Simulation summary

Compound & Space group & Case & Theory & Result \\
\hline
AuCu4Si (gold copper silicide) & C2/m & neutral antisite silicon on the gold sublattice (Si_Au), supercell size: 24 atoms & r2SCAN & electronic density of states near the Fermi level (within about 0.4 eV) 0.298 states/eV per atom \\
intermetallic WIrRh(010) surface & P21/m & 6.5 Å thick film & r2SCAN+SOC & electronic density of states near the Fermi level (within about 0.2 eV) 1.115 states/eV per atom \\
intermetallic Sc2NiGa & P4/mmm & neutral gallium-site vacancy (V_Ga), supercell size: 32 atoms & LDA & electronic density of states near the Fermi level (within about 0.4 eV) 0.712 states/eV per atom \\
intermetallic Ti2Ru3Ni2Al3(110) surface & P4mm & 8.5 Å thick film & HSE06 & calculated bandgap 0.00 eV \\
Ba3Al2SnO9 (barium aluminum tin oxide) & P-3m1 & - & r2SCAN & volume 12.7 Å³ per atom \\
intermetallic Hf2Ti4In3 & C2/m & - & PBEsol & electronic density of states near the Fermi level (within about 0.4 eV) 1.035 states/eV per atom \\
VMo4 & R-3m & (0001) surface, 17.9 Å film & r2SCAN & electronic density of states near the Fermi level (within about 0.2 eV) 0.696 states/eV per atom \\
intermetallic NbAu2 & Cmmm & - & PBEsol+DMFT & largest local d moment surviving at long times in the paramagnet 0.135 μ_B; maximum short-time (τ = 0) d-shell moment 1.776 μ_B; quasiparticle mass renormalization 1.121 \\